hexagonal Zr4Al3 (P6/mmm, hexagonal); r2SCAN; density of states within about 0.2 eV of the Fermi energy: 0.454 states/eV per atom
monoclinic Pt3S2Se4 (C2/m, monoclinic), C2/m order with 50% unlike pairs; LDA (remark: doubtful); density of states within about 0.2 eV of the Fermi energy: 0.194 states/eV per atom
B2 nickel monosilicide; PBE; density of states within about 0.2 eV of the Fermi energy: 0.325 states/eV per atom; mean carrier speed at the Fermi energy: 6.822 10⁵ m/s
Au (gold); PBEsol; density of states within about 0.2 eV of the Fermi energy: 0.284 states/eV per atom; mean carrier speed at the Fermi energy: 13.35 10⁵ m/s; melting temperature T_m: 1078 K; vs expt.: melting point 1336 K (99.9% Au)